Computed values

At the PBEsol level, the (111) surface of PdCd3 [Pm-3m] (7.2 Å film) (remark: doubtful) shows an average DOS within approximately ±0.2 eV of the Fermi level of 0.438 states/eV per atom.
According to revPBE, the (100) surface of CoNiGeSi [P2$_{1}$, #4] (t$_{film}$ = 9.0 Å) has an average DOS within approximately ±0.2 eV of the Fermi level of 0.528 states/eV per atom.
At the PBEsol level, a (100) slab of W-Mo compound WMo (with a thickness of about 8 Å) shows a workfunction of 4.14 eV.
According to RPBE, vanadium on the Ti site in FeB-type TiSi (doped with 25% vanadium) has an average DOS within approximately ±0.4 eV of the Fermi level of 0.532 states/eV per atom.
At the r²SCAN+rVV10 level, TiSiN$_{2}$O [Cc, #9] (remark: doubtful: it includes the strain energy of another functional's geometry) shows a heat of formation of -1.94 eV/atom.
According to PBE, a neutral Y vacancy defect (v$_{Y}$) in C15 YAl$_{2}$ (48 atoms per supercell) (remark: doubtful: the average over energy may be far from the value at the Fermi level itself, and can even change the other way) has an average DOS within approximately ±0.4 eV of the Fermi level of 0.512 states/eV per atom.
According to SevenNet-l3i5+D3(BJ) (machine-learned potential), Ti2Sn3S5Se5 [P3m1] has a bulk modulus B$_{0}$ of 39 GPa.
At the PBEsol level, Si$_{3}$CGe$_{2}$ [I$\bar{4}$m2, #119] shows a lattice parameter a of 3.665 angstrom, a lattice parameter c of 15.75 angstrom, a density ρ of 3.792 g/cm³, an avg. NN distance r$_{NN}$ of 2.212 angstrom and a closest contact distance among atoms other than hydrogen of 2.120 angstrom.